Calculated properties

[r2SCAN+U] RbCeZn2Br8 (space group R-3): principal EFG component Vzz at the Rb site = 1.52 ×10²¹ V/m², asymmetry parameter of the electric field gradient at Rb = 0.00, modulus of the rubidium nuclear quadrupole coupling e²Qq/h = 4.92 MHz, highest-frequency Rb NQR line = 2.46 MHz, principal EFG component Vzz at the Zn site = -4.31 ×10²¹ V/m², asymmetry parameter of the electric field gradient at Zn = 0.00
[DFT-r2SCAN] Zr2MnIr2CuAl2 (space group P-4m2): shear modulus G = 46.7 GPa, Young's modulus = 128 GPa, Poisson's ratio = 0.37, crystal density = 9.74 g/cm^3, modulus of hydrostatic compression = 166 GPa, universal anisotropy index A^U = 1.5